Calculated properties

| Compound | Symmetry | Case | Functional | Energy of substitution [eV] |
|---|---|---|---|---|
| Al$_2$TiO$_5$ | Cmc2$_1$, orthorhombic | substitutional zinc on the aluminum site (site 1 of 2), 1/12 substitution | PBEsol | 6.03 |